Computed values

formula, space group, system, functional, work function [eV]
AuGa, P63/mmc, "(11-20) surface, 9.6 Å film", PBEsol, 4.49
Hf2TaTe6, C2/m, "sheet, 2 layers", rev-vdW-DF2, 4.76
CaLa2Ir, R-3m, "(11-20) surface, 6.2 Å film", PBEsol, 2.89
AgHf6Sb2, -, "film with its surfaces parallel to the (10-10) planes, around 13 Å in thickness, indices relative to the ordered structure's axes, outermost Hf exchanged for Ti", r2SCAN, 3.77
ordered Hf0.75Zr0.25C, P4/mmm, "(110) face, 6.9 Å slab", HSE06, 3.82
ZrGe3, Cmcm, "(001) face, 11.5 Å slab", r2SCAN+SOC, 4.40
InPd2, Pnma, "(010) face, 10.4 Å slab", HSE06, 4.44
InPt2Np2, P4/mbm, "(100) face, 7.6 Å slab", PBEsol, 3.30